fourth intermediate in the aqueous cleavage of the Ti-O bond of Ti(OH)3-OTi(OH)3 (a cluster model of TiO2) by HO2⁻ (keeping its O-O bond), 3 further explicit waters, etchant at 1 mol/L, a path on which the metal first binds the new group; at this point: with the bond whole and a new group other than water on the metal by ωB97M-V/SMD//B3LYP-D4 => Ti-O Wiberg bond order (bond to the leaving group) 0.36, intrinsic atomic orbital charge on the central Ti 1.45 e, intrinsic atomic orbital charge on the leaving O -0.80 e
third saddle point along the reaction coordinate for Ti–O cleavage by HF$_2$⁻ in water (TiO$_2$ modeled as a TiF$_3$-OTi(OH)$_3$ cluster), 3 further explicit waters, etchant at 1 mol/L, a path on which the metal first binds the new group; at this point: H transfer by ωB97M-V/SMD//B3LYP-D4 => Ti-O Wiberg bond order (bond to the leaving group) 0.41, intrinsic atomic orbital charge on the central Ti 1.64 e, intrinsic atomic orbital charge on the leaving O -0.79 e
the first intermediate in the aqueous cleavage of the Ti-O bond of Ti(OH)3-OSi(OH)3 (a cluster model of a silicate of Ti) by HF with H3O⁺, 3 further explicit waters, etchant at 1 mol/L, its parts already together, a path on which the metal first binds the new group; at this point: with the bond whole and a new group other than water on the metal by ωB97M-V/SMD//B3LYP-D4 => Ti-O Wiberg bond order (bond to the leaving group) 0.98, intrinsic atomic orbital charge on the central Ti 1.58 e, intrinsic atomic orbital charge on the leaving O -0.86 e, Ti-F Wiberg bond order (new bond) 0.74
the first intermediate in the aqueous cleavage of the Ti-O bond of Ti(OH)2F-OTi(OH)3 (a cluster model of TiO2) by H3PO4, 3 further explicit waters, etchant at 1 mol/L, a path on which the metal first binds the new group; at this point: with the bond whole and a new group other than water on the metal by ωB97M-V/SMD//B3LYP-D4 => Ti-O Wiberg bond order (bond to the leaving group) 0.85, intrinsic atomic orbital charge on the central Ti 1.56 e, intrinsic atomic orbital charge on the leaving O -0.71 e
third transition state in the aqueous cleavage of the Ti-O bond of Ti(OH)3-OTi(OH)3 (a cluster model of TiO2) by HF2⁻ with NH4⁺, 3 further explicit waters, etchant at 1 mol/L, its parts already together, a path on which the metal first binds the new group; at this point: Ti-O breaks by ωB97M-V/SMD//B3LYP-D4 => Ti-O Wiberg bond order (bond to the leaving group) 0.04, intrinsic atomic orbital charge on the central Ti 1.58 e, intrinsic atomic orbital charge on the leaving O -0.78 e
first intermediate in the cleavage of the Ti–O bond of the TiO$_2$ cluster model Ti(OH)$_2$F-OTi(OH)$_3$ by HF in aqueous solution, 3 further explicit waters, etchant at 1 mol/L, a path on which the metal first binds the new group; at this point: with the bond whole and a new group other than water on the metal by ωB97M-V/SMD//B3LYP-D4 => Ti-O Wiberg bond order (bond to the leaving group) 1, intrinsic atomic orbital charge on the central Ti 1.58 e, intrinsic atomic orbital charge on the leaving O -0.75 e
the second intermediate in the aqueous cleavage of the Ti-O bond of Ti(OH)2F-OTi(OH)3 (a cluster model of TiO2) by HF2⁻, 3 further explicit waters, etchant at 1 mol/L, a path on which the metal first binds the new group; at this point: with the bond whole and a new group other than water on the metal by ωB97M-V/SMD//B3LYP-D4 => Ti-O Wiberg bond order (bond to the leaving group) 0.76, intrinsic atomic orbital charge on the central Ti 1.56 e, intrinsic atomic orbital charge on the leaving O -0.76 e
second intermediate in the aqueous cleavage of the Ti-O bond of Ti(OH)3-OSi(OH)3 (a cluster model of a silicate of Ti) by HF, 3 further explicit waters, etchant at 1 mol/L, a path on which the metal first binds the new group; at this point: with the bond whole and a new group other than water on the metal by ωB97M-V/SMD//B3LYP-D4 => Ti-O Wiberg bond order (bond to the leaving group) 0.32, intrinsic atomic orbital charge on the central Ti 1.47 e, intrinsic atomic orbital charge on the leaving O -0.87 e, Ti-F Wiberg bond order (new bond) 0.66
third transition state in the aqueous cleavage of the Ti-O bond of Ti(OH)3-OSi(OH)3 (a cluster model of a silicate of Ti) by F⁻, 3 further explicit waters, etchant at 1 mol/L, a path on which the metal first binds the new group; at this point: Ti-O breaks by ωB97M-V/SMD//B3LYP-D4 => Ti-O Wiberg bond order (bond to the leaving group) 0.08, intrinsic atomic orbital charge on the central Ti 1.48 e, intrinsic atomic orbital charge on the leaving O -0.92 e